C$_{2}$TaW in Pmm2; WC; computed band gap: 0.00 eV
zinc-blende GeSi; PBEsol; lattice constant a: 5.557 angstrom; calculated density: 3.899 g cm⁻³; mean nearest-neighbour distance: 2.406 angstrom; minimum interatomic distance excluding H atoms: 2.406 angstrom
FeNiSi$_{4}$ in R$\bar{3}$m; LDA; volume per atom: 12.4 Å³/atom
Pd2GeSi in Pmn21, (100) surface, 3.4 Å film; PBE; near-Fermi-level density of states (DOS, window half-width ≈ 0.2 eV): 0.427 states/eV per atom
As$_{2}$HgO$_{6}$ in P$\bar{3}$1m; SevenNet-l3i5+D3(BJ) (machine-learned potential); formation energy per atom: -1.09 eV per atom
AlAsGaSb in P3m1, $\mathrm{As_{Sb}}^{0}$, 36-atom cell, from the pure elements; TPSS (remark: doubtful: it includes the strain energy of another functional's geometry); ΔE$_{f}$: -0.65 eV
CdO$_{2}$Zn in P4/mmm; LDA; near-Fermi-level density of states (DOS, window half-width ≈ 0.4 eV): 0.130 states/eV per atom; G$_{H}$: 68.33 GPa; Hill-averaged Young's modulus: 182.3 GPa; formation energy referenced to the Fm$\bar{3}$m phases of CdO and ZnO: 122.7 meV per atom; Poisson's ratio (Voigt–Reuss–Hill average): 0.334; polycrystalline P-wave velocity: 5.925 km/s
Br$_{4}$ClCs$_{5}$ in I4/m; PET-OMAD-S (machine-learned potential); formation energy per atom: -1.91 eV per atom
La10Sn6ICl in P-31m; MACE-MPA-0 (machine-learned potential); transverse elastic wave velocity in the polycrystal: 1.998 km/s; Θ$_{D}$ (elastic): 208.0 K
AlGa$_{2}$P$_{3}$ in P3m1, $\mathrm{Vac_{P}}^{0}$ (next to 3 Al and 1 Ga), 24-atom cell, from the pure elements; MACE-MPA-0 (machine-learned potential); ΔE$_{f}$: 3.11 eV
PtS$_{2}$Se$_{2}$Zr, two-dimensional (2D) nanosheet; WC (remark: doubtful); EA: 5.21 eV
MoS$_{4}$V in P$\bar{6}$m2, $\mathrm{As_{S}}$ (next to 3 Mo), 1 in 16; MACE-MPA-0 (machine-learned potential) (remark: doubtful: it includes the strain energy of another functional's geometry); substitution energy: 1.44 eV